Simulation summary

Formula; Functional; Result
Mg2Sn(111) (Fm-3m)/Bi2Se3(0001) (R-3m); r2SCAN+rVV10 with HSE06 band edges; "Ev(Mg2Sn) - Ev(Bi2Se3) 1.44 eV; Ec(Mg2Sn) - Ec(Bi2Se3) 1.26 eV"
I-42d AgInS2(101) on P21/m HfSe3(10-1); r2SCAN+rVV10 with HSE06 band edges; "Ev(AgInS2) - Ev(HfSe3) -0.882 eV; Ec(AgInS2) - Ec(HfSe3) -0.255 eV"
Ca3BN3(110) (P4/mmm)/Zn2PN3(100) (Cmc21); r2SCAN+rVV10 with HSE06 band edges; "Ev(Ca3BN3) - Ev(Zn2PN3) 1.17 eV; Ec(Ca3BN3) - Ec(Zn2PN3) -1.75 eV"
I-42d CuAlSe2(101) on P63/mmc WSe2(0001); r2SCAN+rVV10 with HSE06 band edges; "Ev(CuAlSe2) - Ev(WSe2) -0.765 eV; Ec(CuAlSe2) - Ec(WSe2) 0.129 eV"
F-43m BP(110) on R-3m AgInO2(01-12); r2SCAN+rVV10 with HSE06 band edges; "Ev(BP) - Ev(AgInO2) 1.09 eV; Ec(BP) - Ec(AgInO2) 1.42 eV"
F-43m YPtSb(110) on P3221 SiO2(01-11); r2SCAN+rVV10 with HSE06 band edges; "Ev(YPtSb) - Ev(SiO2) 4.96 eV; Ec(YPtSb) - Ec(SiO2) -2.26 eV"
La2O3(0001) (P-3m1)/CuBS2(110) (I-42d); r2SCAN+rVV10 with HSE06 band edges; "Ev(La2O3) - Ev(CuBS2) -1.39 eV; Ec(La2O3) - Ec(CuBS2) 1.15 eV"
P-3m1 MgCl2(0001) on Pnma MoO3(100); r2SCAN+rVV10 with HSE06 band edges; "Ev(MgCl2) - Ev(MoO3) 0.601 eV; Ec(MgCl2) - Ec(MoO3) 4.40 eV"
P-4m2 Si3Ge(112) [diamond structure (110)] on Cmc21 Sr2Nb2O7(010); r2SCAN+rVV10 with HSE06 band edges; "Ev(Si3Ge) - Ev(Sr2Nb2O7) 3.53 eV; Ec(Si3Ge) - Ec(Sr2Nb2O7) 0.307 eV"
GeSb2Te4(0001) (R-3m)/TaON(100) (P21/c); r2SCAN+rVV10 with HSE06 band edges; "Ev(GeSb2Te4) - Ev(TaON) 2.73 eV; Ec(GeSb2Te4) - Ec(TaON) -0.120 eV"
Ca4Sb2O(001) (I4/mmm)/AlAs(110) (F-43m); r2SCAN+rVV10 with HSE06 band edges; "Ev(Ca4Sb2O) - Ev(AlAs) 0.779 eV; Ec(Ca4Sb2O) - Ec(AlAs) 0.163 eV"
ZnSiN2(010) (Pna21)/Sr2Si(100) (Pnma); r2SCAN+rVV10 with HSE06 band edges; "Ev(ZnSiN2) - Ev(Sr2Si) -2.06 eV; Ec(ZnSiN2) - Ec(Sr2Si) 2.03 eV"